hexagonal lanthanum oxide, yttrium-yttrium pair (Y_La–Y_La), charge +1, spin 1/2, about Cs symmetry, nucleus: La with 7 O at 2.31 to 3.07 Å, 3.07 Å from the atom with the most spin, mean of 2 alike; DD-PBE0 on HSE06 geometries (remark: the isotropic part lacks core polarization); isotropic ¹³⁹La hyperfine coupling a -5.18 MHz; axial ¹³⁹La hyperfine coupling b (A∥ = a + 2b) 3.64 MHz
gaseous Ru(Me-amd)2(CO)2, name: dicarbonylbis(N,N'-dimethylacetamidinato)ruthenium; binary-encounter-Bethe (BEB) theory on G0W0 levels//ωB97X-D3(BJ) (remark: not checked against measurements); total electron-impact ionization cross section at 50 eV 42.8 Å²; total electron-impact ionization cross section at 70 eV 45.5 Å²; total electron-impact ionization cross section at 100 eV 44.6 Å²; total electron-impact ionization cross section at 200 eV 35.9 Å²; total electron-impact ionization cross section at 500 eV 21.3 Å²; total electron-impact ionization cross section at 1000 eV 13.0 Å²
OsAl in Pm-3m, free-standing 1.12 nm thick (111) film, 13 atomic layers, both faces Al-terminated, 300 K, current along [1-21]; PBEsol + non-self-consistent spin-orbit coupling on rescaled r²SCAN geometries (remark: not checked against measurements); ballistic conductance per width 9.82 G₀/nm; ballistic conductance per cross-sectional area 0.677 ×10¹⁵ S/m²; ratio to the bulk's ballistic conductance per area 0.542; ratio to the bulk's conductivity (at the same constant relaxation time) 0.278
hydrogen-terminated silicon (110) surface (one H per topmost atom) after uptake of 0.8 HCl per square nanometer, recoil ejection of SiCl from the surface, kick along the outward normal to the group SiCl as a whole, which has 3 Si-Si bonds to the surface and whose Si lies 2.59 Å below the highest atom, 1.25 nm² cell at 0 K; r²SCAN molecular dynamics (remark: this method missed its lab check on differences between elements' cohesive energies; the threshold for a recoil of one of its atoms alone could be quite different); threshold recoil energy 10.3 eV; ratio of the threshold recoil energy to the frozen-atom removal energy 1.55
the aqueous equilibrium [Mn(SO4)(H2O)5] + SO4²⁻ ⇌ [Mn(SO4)2(H2O)4]²⁻ + H2O, ligand, in any protonation state: sulfate; LC-ωPBE-D3(BJ)/SMD//B3LYP-D4 with no outer waters (remark: the same calculation in ωB97M-V/SMD missed its lab check; the method's mean absolute error on like measurements is 10.4 log units); log10 of the binding constant at 25 °C 6.9
the reaction HCOOH* → HCO* + OH* on Ru(0001) precovered with 5.9 CO per nm², 1.02 nm² cell; harmonic transition-state theory on rev-vdW-DF2 (remark: this method missed its lab check on clean surfaces' barriers); log10 of the forward rate constant in s⁻¹ (200 °C) 7.2; log10 of the forward rate constant in s⁻¹ (300 °C) 8.2; log10 of the forward rate constant in s⁻¹ (400 °C) 8.8
HfO2 in the tetragonal P42/nmc phase with 6.25% calcium and 12.5% niobium substitution on the cation sublattice, stress-free, one quasi-random Hf26Nb4Ca2O64 cell; PBEsol (remark: not checked against measurements; the tetragonal cell is distorted, and is tetragonal only on average); shortest edge of the pseudocubic cell 5.055 Å; middle edge of the pseudocubic cell 5.067 Å; longest edge of the pseudocubic cell 5.262 Å
β-Si3N4(0001) terminated with 6.0 NH2 and 6.0 NH groups per nm², reaction N-H* + Mn(EtCp)2 → N-Mn(EtCp)* + EtCpH (first ligand exchange), 1.50 nm² cell; rev-vdW-DF2//r²SCAN+rVV10 (remark: r2SCAN+rVV10 missed its lab check on barriers; a higher saddle may lie on the way; a spin crossing wasn't calculated); activation barrier (from the adsorbed state) 2.29 eV; reverse barrier (from the adsorbed products) 0.40 eV
Sc substituting for one Ti atom at a depth of 1.3 Å in Al-terminated γ-TiAl(110), indices of the four-atom cell; rev-vdW-DF2 (remark: this method missed its lab check on pure metals); substitution energy (Sc taken from solid Sc, Ti returned to solid Ti) 0.03 eV; segregation energy (from the like site 4.2 Å deep, negative if this site is favored) -0.19 eV
reaction H2* → 2 H* on Ni/Si-terminated NiSi(111) precovered with 1.9 (EtCp) per nm², 1.54 nm² cell; optB88-vdW//rev-vdW-DF2 (remark: the same calculation in rev-vdW-DF2 missed its lab check on clean surfaces' barriers; the clean surface's cell may differ in width; it binds differently on the clean surface); energy of the transition state less that on the clean surface, both relative to the gas 0.06 eV
(111)-oriented CoSi2 with a bare surface ending in the atomic planes Si, Co, Si, C atom (bonded to 2 H and 2 C; one of 2 alike) of intact adsorbed BuSH, coverage 0.91 per nm²; r²SCAN ΔSCF on r²SCAN+rVV10 geometries (remark: not checked against measurements; the hole is probably overscreened in this small cell); core-level C 1s binding-energy shift (relative to C bonded to 2 H and 2 C in gaseous BuSH, the lower in binding energy of 2 such, after adding the adsorbate-free surface's work function) -0.66 eV; initial-state part of the C 1s shift (relative to C bonded to 2 H and 2 C in gaseous BuSH, the lower in binding energy of 2 such, after adding the adsorbate-free surface's work function) 0.86 eV; final-state (screening) part of the C 1s shift (relative to C bonded to 2 H and 2 C in gaseous BuSH, the lower in binding energy of 2 such, after adding the adsorbate-free surface's work function) -1.52 eV
corundum (alumina), nitrogen-zinc pair (N_O–Zn_Al), charge -1, spin 1/2, about C1 symmetry, nucleus: O with 4 Al at 1.85 to 1.99 Å, 2.63 Å from the atom with the most spin; HSE06; net p spin on the atom (in its PAW sphere) 0.027 electrons